Calculated properties

Formula	Space group	System	Method	Remark	net magnetization [μB per atom]
GdCuO2 (11-20)	R-3m, rhombohedral	3.6 Å film	r2SCAN	-	1.75
ZrNbFe2Co2	Imm2, orthorhombic	-	mBEEF	doubtful	0.66
Ti2Fe3Pt4 (001)	C2/m, monoclinic	23.0 Å film	r2SCAN	doubtful	0.97
L12 MnNi3 (311)	-	5.3 Å film	HISS	-	1.69
BaCo2Ge2 (100)	I4/mmm, tetragonal	4.0 Å film	HSE06	doubtful	0.41
Mn2Fe2PdNi3	P4/mmm	-	PBEsol	-	1.84
Fe7Ir	I4/mmm	(100) surface, 8.0 Å film	r2SCAN	-	2.60
RhNi4	I4/m, tetragonal	-	r2SCAN	-	0.78
K2MoCl4Br2	C2/m, monoclinic	-	PBEsol	-	0.22
Co2Cu5 (100)	C2/m, monoclinic	12.3 Å film	r2SCAN	-	0.53
Cr3Al4 (100)	I4/mmm, tetragonal	4.5 Å film	PBEsol	doubtful	0.87
2H-VSe2	P63/mmc	sheet, 1 layer	LDA	-	0.33
γ-LiFeO2	I41/amd	-	r2SCAN	-	1.24
FePt4Pd	-	slab model of the (101) surface, about 11 Å thick, with Au for the outermost Pt	r2SCAN	-	0.75
Mg4FeRh5	P4/mmm, tetragonal	-	r2SCAN	-	0.46
Mg4Sc5Ni	P4/mmm	(110) surface, 9.0 Å film	r2SCAN+rVV10	-	0.23